Simulation summary

We ran HSE06-D3(BJ)//r²SCAN+rVV10 on the etch step (*Si)2(*SiH)SiH → the surface without it + SiH2(g) (SiH2 leaving, with its neighbour's H) on Si(100)-(2×1), with one H on each dimer atom (1.18 nm² cell) (remark: r2SCAN+rVV10 missed its lab check on barriers; for the first to leave a perfect terrace; the products lie above the transition state; the saddle covers only part of the step) and found that its activation barrier is 2.78 eV and its max(E_later − E_earlier) over all pairs of states on the reaction pathway, desorption included is 6.88 eV. When an In atom (bonded to 5 O at 2.05 to 2.41 Å) in a-In-Ga-O (cation ratio In:Ga = 2:1) (non-defective cell, melt-quench realization 5) is calculated with HSE06 on r²SCAN geometries (remark: such values missed their lab check, which had only other elements; a learned potential made the glass), the ¹¹⁵In nuclear quadrupole coupling constant (C_Q) is 326 MHz. When substitutional C on an O site with added H near the amorphous Al2O3/amorphous InGaZnO4 interface (2.8 Å into the a-InGaZnO4 from interface 1) is calculated with HISS (remark: one site in one model; includes a wider rearrangement of the stack; an unsure charge correction; the passivant doesn't stay bonded at the defect; its depth differs with its charge; not checked against measurements), the binding energy with respect to atomic H (positive = exothermic binding) at EF = EV of amorphous InGaZnO4 is 5.85 eV, the detachment energy of hydrogen as a free atom when the Fermi level lies at midgap of amorphous InGaZnO4 is 4.07 eV and the Eb(H) at EF = EC of a-InGaZnO4 (vs. free H atom, Eb > 0 means bound) is 2.29 eV. When Al incorporated on the Ge sublattice neighboring Al incorporated on the Ge sublattice (AlGe–AlGe) in hexagonal GeO2 (charge -1, spin 1/2, about C1 symmetry, nucleus: Ge with 4 O at 1.71 to 1.76 Å, 3.97 Å from the atom with the most spin) is calculated with PBEsol on HSE06 geometries, the e²qQ/h of ⁷³Ge is 22.6 MHz and the spin-up minus spin-down electron count in the atom's Voronoi cell is 0.000 electrons.